First-principles data

r²SCAN gives an O atom (of a hydroxyl; neighbours Zn at 1.93 Å (which has 4 O), Ga at 1.96 Å (6 O); H at 0.992 Å; 0.99 Å from the defect) at interstitial H (charge -1; as a hydroxyl; nearest metals Zn at 2.2 Å, Ga at 2.2 Å, Ga at 2.6 Å, Zn at 2.8 Å and In at 3.1 Å) in amorphous InGaZnO₄ (remark: not checked against measurements; a learned potential made the glass; metals trap two of the electrons, and in HSE06 such forms are almost never as stable as charge +1; includes a lasting rearrangement of the glass; without the cell's charged background, about 0.2 eV higher per unit of positive charge; with the core hole its sign may differ) an initial-state oxygen 1s core-electron binding energy minus its mean value in the film without defects of 0.04 eV and an initial-state ΔBE(O 1s) vs. the same atom without the defect of 0.08 eV.